First-principles data

We ran PBE+D3(BJ) on a phosphorus substitutional on oxygen (site 3 of 3) in brownmillerite In2Sr2O5 (with 10% phosphorus) and found that its total magnetization of the cell is 0.999 Bohr magnetons and its maximum spin magnetic moment on a single atom is 0.255 Bohr magnetons.
When a tellurium substitutional on bromine in orthorhombic Rb3Cs3Cl3IBr2 (space group Cmm2) (sublattice concentration 1/6) is calculated with DFT-LDA, the total magnetization of the cell is 1 Bohr magnetons and the maximum spin magnetic moment on a single atom is 0.804 Bohr magnetons.
We ran r2SCAN meta-GGA on the neutral oxygen vacancy (site 4 of 8) in monoclinic VTi2HfO8 (space group Pm) (periodic cell with 24 atoms) and found that its total magnetization of the cell is 4 Bohr magnetons and its maximum spin magnetic moment on a single atom is 1.315 Bohr magnetons.
We ran DFT (PBE) on a carbon substitutional on nitrogen (next to 2 In, 2 Sc and 2 Y) in orthorhombic InSc2YN4 (space group Pmmm) (sublattice concentration 1/16) (remark: doubtful: the moment doesn't fit the electron count, so bands are partly filled on this k-mesh) and found that its total magnetization of the cell is 0.625 Bohr magnetons and its maximum spin magnetic moment on a single atom is 0.244 Bohr magnetons.
We ran DFT (PBE) on an aluminum substitutional on silicon (site 2 of 2) in tetragonal GeSi3O8 (space group P-4) (sublattice concentration 1/6) and found that its total magnetization of the cell is 1 Bohr magnetons and its maximum spin magnetic moment on a single atom is 0.135 Bohr magnetons.
When a tellurium substitutional on bromine (site 3 of 3) in monoclinic NbBr4 (space group C2/m) (with 4.17% tellurium) is calculated with rev-vdW-DF2, the total magnetization of the cell is 0.998 Bohr magnetons and the maximum spin magnetic moment on a single atom is 0.642 Bohr magnetons.
We ran vdW-DF2 on a tantalum substitutional on zirconium in tetragonal ZrO2 (with 25% tantalum) and found that its total magnetization of the cell is 0.949 Bohr magnetons and its maximum spin magnetic moment on a single atom is 0.601 Bohr magnetons.
We ran DFT (PBE) on a neutral F vacancy (next to 2 Mn and 1 Zn) in MnZnF4 (space group Cmmm) (24-atom cell) and found that its total magnetization of the cell is 19 Bohr magnetons and its maximum spin magnetic moment on a single atom is 4.461 Bohr magnetons.
When a cadmium substitutional on gallium in rhombohedral AlGaB2N4 (space group R3m) (sublattice concentration 1/4) is calculated with mBJ (remark: doubtful), the total magnetization of the cell is 1 Bohr magnetons and the maximum spin magnetic moment on a single atom is 0.253 Bohr magnetons.
We ran RPBE on Li substituting for Cd in K2CdSiSe4 (space group I-4) (1 in 4) and found that its total magnetization of the cell is 0.952 Bohr magnetons and its maximum spin magnetic moment on a single atom is 0.069 Bohr magnetons.
We ran DFT (PBE) on an arsenic substitutional on oxygen in cubic ZrBaO3 (with 8.33% arsenic) and found that its total magnetization of the cell is 1 Bohr magnetons and its maximum spin magnetic moment on a single atom is 0.346 Bohr magnetons.
When a neutral fluorine interstitial in trigonal PtK2F6 (space group P-3) (periodic cell with 27 atoms) is calculated with r2SCAN meta-GGA, the total magnetization of the cell is 1 Bohr magnetons and the maximum spin magnetic moment on a single atom is 0.475 Bohr magnetons.
When an arsenic substitutional on tellurium (site 2 of 3) in trigonal W4Se5Te3 (space group P3m1) (sublattice concentration 1/9) is calculated with DFT-LDA (remark: doubtful), the total magnetization of the cell is 0.182 Bohr magnetons and the maximum spin magnetic moment on a single atom is 0.031 Bohr magnetons.
We ran DFT-LDA on a neutral Cl vacancy (next to 2 Br, 4 Cl, 4 Cs and 4 Rb) in Cs2Rb2Cl3Br (space group Pmm2) (under +0.8% of biaxial strain in the (100) plane ({110} on the underlying tetragonal axes), 32-atom cell) (remark: doubtful) and found that its total magnetization of the cell is 0.225 Bohr magnetons and its maximum spin magnetic moment on a single atom is 0.021 Bohr magnetons.
We ran DFT (PBE) on As substituting for Se (6-fold site) in a sheet of Sb4SSe2Te3 (1 in 4) (remark: doubtful) and found that its total magnetization of the cell is 0.334 Bohr magnetons and its maximum spin magnetic moment on a single atom is 0.058 Bohr magnetons.
When a gold substitutional on cobalt (next to 6 Co and 6 Cu) in hexagonal AgCuCo2 (space group P-6m2) (with 25% gold) is calculated with DFT (PBEsol) (remark: doubtful), the total magnetization of the cell is 4.885 Bohr magnetons.